Calculations on the Eu_{Ca} defect in calcium thiocyanate in C2/c, monoclinic (in equilibrium with the phases into which the crystal would decompose) with r2SCAN with HSE06 band edges yield a formation energy with Fermi level at valence band top (charge +1) of -0.99 eV and a formation energy with Fermi level at valence band top (charge 0) of 0.07 eV.
With r2SCAN+rVV10 and r2SCAN, we obtain for ordered Mg0.5Cd0.5Se in Pmc2_1, orthorhombic a hole polaron mass of 1.7 m_e.